First-principles data

With rev-vdW-DF2, we obtain for Rh(CH2CHCH2)3 adsorbed on Rh(111) (remark: this method missed its lab check on binding energies) a G_ads (harmonic), 10 Pa, 200 °C of 0.03 eV, a G_ads (harmonic), 10 Pa, 300 °C of 0.30 eV and a G_ads (harmonic), 10 Pa, 400 °C of 0.56 eV.

Calculations on NO bound to the silicon-terminated (10-11) face of hexagonal-phase MoSi2 with RPBE//rev-vdW-DF2 (remark: the same calculation in rev-vdW-DF2 missed its lab check on binding energies; some starts fell apart, so it may be short-lived) yield a G_ads (harmonic), 10 Pa, 200 °C of -0.28 eV, a G_ads (harmonic), 10 Pa, 300 °C of -0.02 eV and a G_ads (harmonic), 10 Pa, 400 °C of 0.24 eV.

Calculations on Al(MeCp)I2 adsorbed on Al/Sc-terminated Al3Sc(111) with optB88-vdW//rev-vdW-DF2 (remark: the same calculation in rev-vdW-DF2 missed its lab check on binding energies) yield a G_ads (harmonic), 10 Pa, 200 °C of -1.22 eV, a G_ads (harmonic), 10 Pa, 300 °C of -0.95 eV and a G_ads (harmonic), 10 Pa, 400 °C of -0.67 eV.

Calculations on CoCp(CO)2 adsorbed on Co(0001) with rev-vdW-DF2 (remark: this method missed its lab check on binding energies) yield a G_ads (harmonic), 10 Pa, 200 °C of -1.14 eV, a G_ads (harmonic), 10 Pa, 300 °C of -0.83 eV and a G_ads (harmonic), 10 Pa, 400 °C of -0.54 eV.